Computed values

YF3 (P-3c1), (0001) surface, 3.5 Å film; DFT (r2SCAN); surface energy 0.6 J/m²